Calculated properties

Compound; Symmetry; Case; Method; Surface energy σ [J/m²]
ZrCo2Al; Fm-3m; (110) surface, 4.2 Å film; EAM (force field); 1.72